Simulation summary

## amorphous gallium zinc oxide with an atomic Ga:Zn ratio of 1:1, Zn atom (bonded to 4 O; 2.57 Å from the defect) at interstitial H (charge +1; as a hydroxyl; nearest metals Ga at 2.4 Å, Zn at 2.6 Å, Ga at 2.7 Å, Zn at 2.9 Å and Ga at 3.1 Å)
LAK on r²SCAN geometries results
remark: such values missed their lab check; a learned potential made the glass
QCC C_Q for Zn-67: 7.1 MHz